Computed values

Crystal; Space group; System; Method; Result
NaCl-type BaTe; -; Bi_Te, 1 in 16; PBEsol; "net spin moment of the cell 1 μB; largest spin moment on one atom 0.388 μB"
Sb2SeTe2; -; neutral V_Sb (next to 6 Te) in a sheet, 35-atom cell, from the pure elements; MACE-MPA-0 (machine-learned potential); defect formation energy 0.97 eV
TaMoS3Te; P3m1; In substituting for Ta, 1 in 4; PBE+D3(BJ); substitution energy 3.84 eV
spinel Sc2ZnS4; -; neutral V_Sc, 28-atom cell, from the pure elements; PBE; defect formation energy 8.44 eV